- O vacancy with 2 neighboring O replaced by 2 N, near the a-HfO₂/a-InGa₃Zn₂O₈ interface, d_int = 0.2 Å (in a-HfO₂, from interface #1): HSE (remark: one site in one model; a metastable level; a nearby site is lower; a lower state of another sort isn't counted; includes a wider rearrangement of the stack; this method missed its lab check) E(+5/+4) − EV, with EV of amorphous InGa₃Zn₂O₈ 1.42 eV
- the reaction Mo(Cp)* → Mo* + (Cp)* on Si-terminated Mo5Si3(110): optB88-vdW//rev-vdW-DF2 (remark: the same calculation in rev-vdW-DF2 missed its lab check; the saddle has no imaginary mode on a rigid slab; a much lower path may exist) activation energy (Ea) relative to the adsorbed reactant state 3.00 eV
- a single Rh adatom at a close-packed step of Ni(100): transition-state theory on r2SCAN+rVV10 with RPBE's prefactor (remark: this method missed its lab check on barriers) hopping rate per path for step descent at 25 °C 6.7e-14 s⁻¹, hopping rate per path for step descent at 100 °C 9.6e-09 s⁻¹, hopping rate per path for step descent at 250 °C 0.0072 s⁻¹, hopping rate per path for step descent at 400 °C 13 s⁻¹
- Si–Br bond scission by OH⁻(aq) in the Si(SiH₃)₃–Br cluster representing a halogen-etched Si surface, reactants plus 4 explicit H2O, etchant conc. 1 M, direct non-adduct route: r2SCAN-D4/SMD//B3LYP-D4 (remark: this method missed its lab check; no saddle was found, so a constrained structure stands in for it) Gibbs energy of activation Δ‡G at 25 °C referenced to the separated reactants (Si–O bond making, Si–Br bond breaking, hydrogen transfer) 32.2 kJ/mol
- wurtzite aluminium nitride (P6₃mc, hexagonal), vacancy–Sc defect pair (Va_N–Sc_Al), charge 0, spin 1/2, about Cs symmetry, nucleus: Al with 4 N at 1.86 to 1.90 Å, 3.26 Å from the atom with the most spin, mean of 2 alike: r2SCAN on HSE06 geometries integrated spin magnetization in the atom's Voronoi volume 0.003 electrons
- the reaction CNH* → CN* + H* on Pt(111): rev-vdW-DF2 N-H bond length in the transition state (breaking bond) 1.48 angstrom, ν‡ (magnitude of the imaginary frequency, fixed slab) 1127 1/cm, net adsorbate charge at the transition state from Bader analysis -0.27 e, ZPE correction to the forward barrier -0.15 eV
- Y substituting for Hf at the (011) twin boundary in monoclinic HfO2, substituting for Hf 2.3 Å from the boundary plane, charge -1, one solute atom per 1.13 nm²: r²SCAN (remark: not checked against measurements; no finite-size charge correction; the two grains differ in potential) segregation energy from substitutional solution in the HfO₂ bulk (negative when the solute is bound) -0.52 eV
- 4H-SiC (P63mc), C on Si's site next to Cl on C's site, on the hexagonal site of C and the quasi-cubic site of Si, net spin 1 μB at charge 0 and 0 μB at charge -1: HSE (remark: the same atoms are lower as another defect; depends on the cell's size) acceptor ionization energy (0/-) 2.91 eV, (0/-) CTL below the CBM 0.23 eV
- reaction Ru(cymene)(chd)* → Ru(cyclo[C(C(CH3)2)CHCHC(CH3)CHCH])(chd)* + H* on Ru(0001) precovered with 7.5 O per nm², 1.59 nm² cell, chd: 1,3-cyclohexadiene, cymene: p-cymene: harmonic transition-state theory on optB88-vdW//rev-vdW-DF2 (remark: the same calculation in rev-vdW-DF2 missed its lab check on clean surfaces' barriers; includes a transfer of charge that depends on the cell, and is probably overstated; may be too fast, as any rise to the separated fragments isn't counted) log10 k_fwd (s⁻¹) at 200 °C 6.5, log10 k_fwd (s⁻¹) at 300 °C 7.6, log10 k_fwd (s⁻¹) at 400 °C 8.4
- monolayer SnSSe on monolayer PtSe₂, Se-Sn-S from the bottom, in AbC BcA stacking, site order bottom to top, uppercase = anion, coherently strained layers: HSE06 on r2SCAN+rVV10 geometries (remark: not checked against measurements) valence band edge Ev relative to the upper vacuum level (at fractional position 0.31 along the line from Γ to K) -6.369 eV, layer-resolved VBM weight (layer 1, numbered bottom to top) 84 %, layer-resolved VBM weight (layer 2, numbered bottom to top) 16 %, E_CBM at M w.r.t. the vacuum above the top surface -5.157 eV, share of the CBM partial charge density in layer 1 from the bottom 3 %, share of the CBM partial charge density in layer 2 from the bottom 97 %
- GaN(101̄0) carrying 1.0 × 10¹⁴ HF cm⁻² on a termination of one NH₂ per top Ga and one H per top N, reaction HF(g) → HF(surface, split or whole), simulation cell with a 0.99 nm² cross-section parallel to the surface: r2SCAN+rVV10 (remark: not checked against measurements) mean energy change of the reaction on going from zero to this coverage -1.42 eV
- reaction MoO(acac)2* → Mo(acac)2* + O* on Mo(111), acac: acetylacetonate: optB88-vdW//rev-vdW-DF2 (remark: the same calculation in rev-vdW-DF2 missed its lab check) activation energy (Ea) relative to the adsorbed reactant state 0.69 eV